Within PBEsol, CoTi₂Te₄ in C2/m, No. 12 is found to have a cell volume per atom of 21.2 Å3/atom.
Within PBEsol, ordered AuAlTe₀.₂₅Se₁.₇₅ in Pm, No. 6 is found to have a cell volume per atom of 25.8 Å3/atom.